LuZnAl in Imma | PET-OMAD-S (machine-learned potential) | formation enthalpy -0.46 eV per atom
CaAl2Se4 in I-4 | DFT (PBEsol) | lowest zone-center optical phonon frequency (negative if imaginary) 77.31 cm-1 | average high-frequency dielectric constant 6.057 | isotropically averaged refractive index n(λ → ∞) 2.461 | ne − no -0.112
VRuCo2 in P4/mmm | HSE12s | lowest zone-center optical phonon frequency (negative if imaginary) 173.7 cm-1
AgMgVSO3 in P1 | DFT (PBEsol) (remark: doubtful) | c lattice constant 5.373 angstrom
TaCoNi in Imma | hybrid DFT (HSE06) | calculated band gap 0.00 eV
TiSnTe4 in P3m1 | DFT (LDA) | cell volume per atom 27.5 Å3/atom
ZrSn7O16 in P1 | MACE-MPA-0 (machine-learned potential) | formation enthalpy -1.91 eV per atom
BaPtZn in P63/mmc, -1% uniaxial strain along [11-20] | DFT (PBEsol) | calculated band gap 0.00 eV
YCo2P2 in I4/mmm, -1.6% biaxial strain parallel to (100) | SevenNet-l3i5 (machine-learned potential) | cell volume per atom 13.7 Å3/atom
Pb6CdSe7 in I4/mmm, -1% biaxial strain parallel to (110) | DFT (PBEsol) | cell volume per atom 27.1 Å3/atom
CaY3Pt4Cd2 in C2 | mTASK | DOS near EF (about ±0.4 eV) 0.469 states/eV per atom
RhPt5 in C2/m, +3.6% uniaxial strain along [100], other dimensions held | hybrid DFT (HSE06) | DOS near EF (about ±0.2 eV) 1.332 states/eV per atom | energy difference ΔE with respect to the unstrained lattice 19.61 meV/atom | applied uniaxial stress (σ > 0 for tension) 10.73 GPa
L21 FeCo2Ge, +2.4% strain applied along the [110] axis | SevenNet-0 (machine-learned potential) | energy difference ΔE with respect to the unstrained lattice -1.947 meV/atom | applied uniaxial stress (σ > 0 for tension) 0.676 GPa
MnCoTe in F-43m, -1.5% strain applied along the [111] axis | PET-OMat-S (machine-learned potential) | energy difference ΔE with respect to the unstrained lattice 1.631 meV/atom | applied uniaxial stress (σ > 0 for tension) -2.048 GPa
LuAg2Al in Fm-3m | DFT (r2SCAN) | ρ 9.236 g/cc | mean distance to the closest neighbouring atom 2.900 angstrom | lattice constant a 6.697 angstrom | average distance from the Lu site to its 8 nearest neighbors 2.900 angstrom
WPtCu in P4/nmm, -1% biaxial strain in the (110) plane | r2SCAN+D3(BJ)+SOC | calculated band gap 0.00 eV
Ta2ZrMoP4 in Pmm2, lattice parameters set to Ta2NbMoP4 values | SCAN | DOS near EF (about ±0.2 eV) 0.236 states/eV per atom
Mg3N2 in P6_3/mmc | DFT (PBEsol) | formation enthalpy -0.75 eV per atom [experiment: Mg3N2 (Ia-3): formation enthalpy = -460 kJ/mol (298 K)]
ZrVCr4 in F-43m | DFT (r2SCAN) | DOS near EF (about ±0.4 eV) 0.764 states/eV per atom | highest zone-center phonon frequency of the computed cell 401.6 cm-1 | enthalpy of mixing ΔH_mix from the Fd-3m end members ZrCr2 and VCr2 23.4 meV/atom
ordered Hg0.4Mg0.6S in R3m | HSEsol | calculated minimum vertical band gap 1.837 eV | hole effective mass (harmonic mean over directions) 0.433 m_e
YPd5Te in P4/mmm | DFT (PBEsol) | resistivity ρ at 300 K 41.8 uOhm cm
HfV2Si6 in C222 | r2SCAN+SOC | cell volume per atom 13.7 Å3/atom
L12 Ni3Pd | hybrid DFT (HSE06) | cell volume per atom 12.7 Å3/atom
NbTiPd2Cu2Al2 in P-4m2 | vdW-DF-C09 | DOS near EF (about ±0.2 eV) 0.334 states/eV per atom